Computed values

| crystal | system | functional | remark | electric quadrupole coupling constant C_Q of the O-17 nucleus [MHz] |
|---|---|---|---|---|
| In2O3 (amorphous) | O atom (bonded to 3 In; 3.80 Å from the defect) at an O vacancy (charge +2; the missing O was bonded to 4 In; nearest metals In at 2.2 Å, In at 2.6 Å, In at 2.7 Å, In at 2.8 Å and In at 3.6 Å) | LAK on r²SCAN geometries | such values missed their lab check; a learned potential made the glass; includes a lasting rearrangement of the glass; the sign means little, as η is near 1 | 3.71 |